Simulation summary

amorphous form of InGaZnO4, Zn atom (bonded to 4 O; 3.53 Å from the defect) at an O vacancy holding two H (charge 0; as two H on metals; the missing O was bonded to 2 In and 1 Ga; nearest metals In at 2.0 Å, Ga at 2.0 Å, In at 2.9 Å, Ga at 3.6 Å and Ga at 3.9 Å) | HSE06 on r²SCAN geometries (remark: such values missed their lab check; a learned potential made the glass; includes a lasting rearrangement of the glass) | QCC C_Q for Zn-67: 20.9 MHz